HSE06 run on Sc2O3 (Ia-3), K migration by the interstitial mechanism, bixbyite, charge +1 finished: E_mig for 3D diffusion = 1.92 eV
r2SCAN with HSE06 band edges run on CdZn4Se5 (I-4m2), interstitial Se finished: number of unpaired spins in charge state +1 = 1, number of unpaired spins in charge state 0 = 0.00
r2SCAN+rVV10 run on potassium trichlorocadmate(001) surface (Pnma, #62), terminated by Cl over K finished: offset of occupied surface levels above the VB edge = 0.12 eV, mean of the two principal surface stresses (tension positive) = -0.1 N/m
DD-RSH-CAM run on hexagonal gallium sesquisulfide (P61, #169), Mg substituting for Ga (Mg_{Ga}), crystallographic site 6a located at 0.01, 0.33, 0 (remark: further charges may be stable) finished: (+/−) CTL above the VBM = 1.01 eV, (+/−) CTL below the CBM = 2.50 eV
r2SCAN with HSE06 band edges run on wurtzite beryllium selenide (P63mc, #186), Cu substituting for Be (Cu_{Be}) (remark: further charges may be stable) finished: emission bandwidth at 300 K for electron capture by a center of charge 0 = 0.26 eV
r2SCAN with HSE06 band edges run on KAuS5 (Ibam, #72), P substituting for S (P_{S}), 16k site at (0.21, 0.18, 0.11) finished: number of unpaired spins in charge state +1 = 0.00, number of unpaired spins in charge state 0 = 1, number of unpaired spins in charge state -1 = 0.00
r²SCAN run on CuWO3F2 (P21/m), neutral W vacancy, W-rich finished: E_form = 13.95 eV
HSE06 run on Ag2ZnSiSe4 (I-4, #82), N substituting for Se (N_{Se}) finished: (0/−) CTL above the VBM = 0.09 eV, (0/−) CTL below the CBM = 1.88 eV